Computed values

bare monoclinic HfO2(001), O atom (bonded to Ru, and to O and Hf of the surface) of intact adsorbed RuO4, coverage 0.95 per nm² by r2SCAN on r2SCAN+rVV10 geometries (remark: the surface is metastable, as it has a lower form; a bond of the surface opens) => Bader charge of O (ground state) -0.53 e